We ran r²SCAN ΔSCF on r²SCAN+rVV10 geometries on monoclinic HfO2(-111) fluorinated to 18.3 F atoms/nm² (remark: its lab check passed, but had no case like this; the surface is metastable, as it has a lower form; its calibration, in a metal, may not carry over) and found that its core-level Hf 4f7/2 binding energy (interior line, about 5 Å deep, from the vacuum level, calibrated to one measured line) is 23.80 eV. We ran r²SCAN+rVV10 with PBEsol's Born charges and ε∞ on Ca2HfO4 (Pbca) and found that its static permittivity (at 0 K) is 17.4. We ran rev-vdW-DF2//r²SCAN+rVV10 on the reaction H2 → H* + H* on bare Cu(111) (0.88 nm² cell) (remark: r2SCAN+rVV10 missed its lab check on barriers) and found that its activation barrier (from the adsorbed state) is 0.57 eV and its transition-state energy (relative to the separated reactants) is 0.53 eV. We ran LC-ωPBE-D3(BJ)/SMD//B3LYP-D4 with no outer waters on the displacement of one H2O from [Co(H2O)6]²⁺(aq) by HPO4²⁻(aq) to form [Co(HPO4)(H2O)5](aq) (ligand, in any protonation state: phosphate) (remark: the same calculation in ωB97M-V/SMD missed its lab check; the method's mean absolute error on like measurements is 8.8 log units; a structure keeps a stray imaginary mode) and found that its log10 of the binding constant at 25 °C is 13.1. When the transformation of CH3C(O)OOH plus Si(OH)(GeH3)3 into CH3COOH plus Si(OH)(GeH3)2(OGeH3) under aqueous conditions (1 mol dm⁻³ in pure water, undissociated forms, no explicit solvent) is calculated with ωB97M-V/C-PCM//B3LYP-D4 (remark: checked against only a few measurements), the Gibbs energy of reaction at 25 °C is -445.1 kJ/mol. When an isolated C adatom on clean β-Mo2N(001) is calculated with transition-state theory on rev-vdW-DF2 (remark: the same calculation in r2SCAN+rVV10 missed its lab check on barriers), the rate per path of hopping in the easiest direction (25 °C) is 7.5e-31 s⁻¹, the rate per path of hopping in the easiest direction (100 °C) is 3.5e-22 s⁻¹, the rate per path of hopping in the easiest direction (250 °C) is 2.7e-12 s⁻¹ and the rate per path of hopping in the easiest direction (400 °C) is 8.3e-07 s⁻¹. We ran RPBE ΔSCF on r²SCAN+rVV10 geometries on an F atom (bonded to N) of gaseous nitrosyl fluoride (FNO) (isolated molecular species) and found that its core-level F 1s binding energy (from the vacuum level, calibrated to one measured line) is 691.80 eV and its core-level F 1s binding-energy shift (relative to F bonded to H in gaseous HF) is -2.51 eV. When a Zn atom (bonded to 4 O; 3.38 Å from the defect) at an O vacancy (charge 0; the missing O was bonded to 2 Ga and 1 Zn; nearest metals Ga at 1.4 Å, Ga at 1.6 Å, Zn at 1.7 Å, Zn at 3.3 Å and Zn at 3.4 Å) in a-Ga-Zn-O (cation ratio Ga:Zn = 1:5) is calculated with HSE06 on r²SCAN geometries (remark: such values missed their lab check; a learned potential made the glass), the quadrupole coupling C_Q of ⁶⁷Zn is 15.6 MHz. When the homogeneous gas reaction RuOF4 + BH3 → RuH(BH2O)F4 (addition route) is calculated with ωB97X-D3(BJ), the Hirshfeld charge on the Ru in the first reactant is 1.00 e, the B-H distance (reacting bond in the second reactant) is 1.20 Å, the B-H Mayer bond order (reacting bond in the second reactant) is 0.98 and the Hirshfeld charge on the B in the second reactant is 0.18 e. We ran r2SCAN on an O atom (bonded to 2 Ga and 1 Zn; 2.88 Å from the defect) at an O vacancy (charge 0; the missing O was bonded to 3 Ga; nearest metals Ga at 1.4 Å, Ga at 1.6 Å, Ga at 2.3 Å, Zn at 3.2 Å and Ga at 3.3 Å) in a-Ga-Zn-O (cation ratio Ga:Zn = 2:1) (remark: such values missed their lab check; a learned potential made the glass) and found that its quadrupole coupling C_Q of ¹⁷O is 5.37 MHz and its field-gradient asymmetry η is 0.68. When the gas-phase reaction Hf(CH3O)(MeCp)2(CH3) + Si(NH2)4 → Hf(CH3O)(MeCp)2(NH2) + Si(CH3)(NH2)3 (second reactant: a molecular model of an amino group; surface modeled: silicon nitride) is calculated with PBE0-D3(BJ)//ωB97X-D3(BJ) (remark: not checked against measurements; another of the model's groups binds in the highest saddle, which may lie too low; part of the path wasn't followed, so the barrier may be higher), the activation enthalpy at 298 K (from separated reactants, singlet path) is 100.5 kJ/mol. We ran RPBE on Ru6 cluster on Ru(0001) (lowest total energy among the structures sampled, no cluster-surface reaction) (remark: the same calculation in r2SCAN+rVV10 missed its lab check) and found that its binding energy per atom against isolated adatoms (positive if bound) is 0.48 eV, its energy to detach one atom as an isolated adatom is 0.82 eV, its energy per atom relative to the bulk metal is 0.71 eV, its binding energy per atom against free atoms (positive if bound) is 5.27 eV and its energy to split into adsorbed clusters of 3 and 3 atoms is 1.09 eV. When the O atom (of those within 4 Å) whose 1s level changes most at an O vacancy (charge 0) in non-crystalline In–Ga–Zn oxide with [In]:[Ga]:[Zn] = 1:1:2 is calculated with HSE06 ΔSCF on r²SCAN geometries (remark: not checked against measurements; a learned potential made the glass; some sites may ionize in a larger cell; some sites aren't minima in HSE06; some sites include a lasting rearrangement of the glass), the core-level O 1s binding-energy shift (relative to its element's mean in the defect-free film, mean over 21 sites) is -0.19 eV, the core-level O 1s binding-energy shift (relative to its element's mean in the defect-free film, lowest of 21 sites) is -1.23 eV, the core-level O 1s binding-energy shift (relative to its element's mean in the defect-free film, highest of 21 sites) is 0.77 eV, the scatter (1σ) of the core-level O 1s binding-energy shift (over 21 sites) is 0.48 eV, the core-level O 1s binding-energy shift (relative to its element's mean in the defect-free film, mean over the 4 sites where it's bonded to 1 In, 1 Ga and 2 Zn) is -0.11 eV and the core-level O 1s binding-energy shift (relative to its element's mean in the defect-free film, mean over the 3 sites where it's bonded to 1 In and 3 Zn) is -0.18 eV. When the initial uptake of tetrakis(dimethylamido)hafnium after the inhibitor (dimethylamino)trimethylsilane (100 Pa; a layer with a one-molecule gap in each cell wherever it stays) on bare W(110) versus hydroxylated wurtzite ZnO(0001), with 5.6 bridging OH per nm² (precursor at 10 Pa) is calculated with transition-state theory on r²SCAN+rVV10 (no better than guessing on published processes) (remark: this method missed its lab check on sticking probabilities; first steps on ideal surfaces, not a film's selectivity; this approach missed its lab check on selectivity; uptake on W(110) may be too high), the log10 of the uptake rate on W(110) over that on ZnO (350 °C) is 0.0. When a surface O atom (bonded to 3 Al; accepting an H bond from O; 2.9 Å below the adsorbate-free surface's top heavy atom) beside intact adsorbed TiBr4 on a-Al2O3 functionalized with OH at 7.2 groups/nm² (surface coverage 0.90 nm⁻²) is calculated with HSE06 ΔSCF on r²SCAN+rVV10 geometries (remark: its lab check passed, but had no case like this; one small patch, and a learned potential made the glass; the surface is metastable, as it has a lower form; partly dissociated, with a bond stretched by over 18%; a bond of the surface opens), the core-level O 1s binding energy (from the vacuum level of the adsorbate-free surface, calibrated to one measured line) is 536.02 eV and the core-level O 1s binding-energy shift (relative to the substrate's own line) is 0.03 eV. We ran LDA on the polar Pca2₁ phase of Hf0.5Zr0.5O2 with 3.12 cat.% Be and compensating vacancies on 1.56% of O sites ((001) film, 0% epitaxial strain, one Zr16Hf15BeO63 SQS supercell) (remark: not checked against measurements) and found that its lattice constant a is 5.191 Å, its lattice constant b is 4.995 Å and its lattice constant c is 5.031 Å.